Simulation summary

When CuCa₂O₂Br₂ [I4/mmm, tetragonal] is calculated with r2SCAN+rVV10, the enthalpy of formation is -2.20 eV atom⁻¹.
When Be₂Ta [P6₃/mmc, hexagonal] is calculated with r2SCAN, the enthalpy of formation is -0.22 eV atom⁻¹.
We ran r2SCAN on Cs2LiLaBi2 [P3m1] and found that its enthalpy of formation is -0.72 eV atom⁻¹.
We ran r2SCAN+rVV10 on Be₂Tl₃NaF₈ [P3̄m1, trigonal] and found that its enthalpy of formation is -2.81 eV atom⁻¹.
When MnCa₄Se₅ [R3̄m, rhombohedral] is calculated with r2SCAN+rVV10, the enthalpy of formation is -2.03 eV atom⁻¹.
When Zn₉Cu₈La₂ [R3̄m, rhombohedral] is calculated with r2SCAN, the enthalpy of formation is -0.20 eV atom⁻¹.
We ran r2SCAN on Th₃Ho₅S₆ [R3̄m, rhombohedral] and found that its enthalpy of formation is -1.76 eV atom⁻¹.
We ran r2SCAN on Co3BeGa2 [P4/mmm] and found that its enthalpy of formation is -0.17 eV atom⁻¹.
We ran r2SCAN on AgGdSi [P6̄m2, hexagonal] and found that its enthalpy of formation is -0.51 eV atom⁻¹.
We ran r2SCAN+rVV10 on CuCs₂O₃ [Cmcm, orthorhombic] and found that its enthalpy of formation is -0.99 eV atom⁻¹.
We ran PBE on Ca4Rh7As6 [Im-3m] and found that its enthalpy of formation is -0.82 eV atom⁻¹.
When TaInF₆ [R3̄, rhombohedral] is calculated with r2SCAN, the enthalpy of formation is -3.13 eV atom⁻¹.
We ran r2SCAN+U+rVV10 on CoNiTl₂Cl₆ [P2/m, monoclinic] and found that its enthalpy of formation is -1.10 eV atom⁻¹.
When BiNaTe₂ [R3̄m, rhombohedral] is calculated with PBE, the enthalpy of formation is -0.55 eV atom⁻¹.
When Cd₂Li [Immm, orthorhombic] is calculated with r2SCAN, the enthalpy of formation is -0.21 eV atom⁻¹.
We ran r2SCAN+D4 on LaAgOS [P4/nmm, tetragonal] and found that its enthalpy of formation is -2.26 eV atom⁻¹.